Computed values

## RbMgSbCl₆ (space group P312, no. 149)
PET-OMAD-S (machine-learned potential) results
lowest zone-center optical phonon frequency (negative if imaginary): 25.89 cm⁻¹

## PtNiAl₂ (space group Fm3̄m, no. 225)
SevenNet-0 (machine-learned potential) results
average volume per atom: 13.4 A^3/atom

## Li₂PtSn (space group F4̄3m, no. 216)
HISS results
density of electronic states g(E) within roughly 0.2 eV on either side of the Fermi level: 0.275 states/eV per atom
Fermi velocity averaged over the Fermi surface: 11.52 10⁵ m/s

## In₂Al₃PAs₄ (space group I4̄m2, no. 119)
r²SCAN+D3(BJ)-ATM results
directional harmonic mean hole mass ⟨1/mh*⟩⁻¹: 0.218 m0

## Cs₂SnClBr₅ (space group I4mm, no. 107)
TASK results
remark: doubtful
directional harmonic mean hole mass ⟨1/mh*⟩⁻¹: 1.665 m0

## KPSSe₂ (space group Immm, no. 71)
r²SCAN results
remark: doubtful
directional harmonic mean hole mass ⟨1/mh*⟩⁻¹: 0.781 m0

## Zn₂SnSeS₃ (space group Cm, no. 8)
GW (G₀W₀@PBEsol) results
theoretical minimum direct band gap: 2.608 eV

## InGa2N3 (space group I-4m2), +3% uniaxial strain along [001], other dimensions held
MACE-MPA-0 (machine-learned potential) results
strain energy: 7.199 meV/atom
uniaxial stress (tension positive): 5.853 GPa